RPBE on rescaled r2SCAN geometries gives (100) cleavage through a layer of substitutional Sn on Cu sites in Cu in Fm-3m (Sn areal density 3.92 nm⁻², i.e. 1 per 4 in-plane primitive cells, uncharged cell, interlayer spacing 1.79 Å at the cut) (remark: the same calculation in r2SCAN missed its lab check) a change in relaxed work of separation per Sn atom (bulk-to-surface segregation energy, negative if embrittling) of -1.18 eV and a relative change in relaxed work of separation with respect to the pure crystal of -28.1 %.